DFT results

[r²SCAN] Y3Ag (space group Pnma): absorption cross section per particle volume (C_abs/V) for a small sphere immersed in water, 400 to 700 nm = 22 μm²/μm³, absorption cross section per particle volume (C_abs/V) for a small sphere immersed in water, 700 to 1350 nm = 5.2 μm²/μm³
[r²SCAN] Zr3IrCu2Al3 (space group P-62m): absolute value of eQV_zz/h at the copper nucleus = 10.7 MHz, highest nuclear quadrupole resonance frequency of copper = 5.35 MHz, main component Vzz of the EFG tensor at Al = -1.26 ×10²¹ V/m², Al quadrupolar asymmetry parameter ηQ = 0.36, absolute value of eQV_zz/h at the aluminum nucleus = 4.47 MHz, highest nuclear quadrupole resonance frequency of aluminum = 1.31 MHz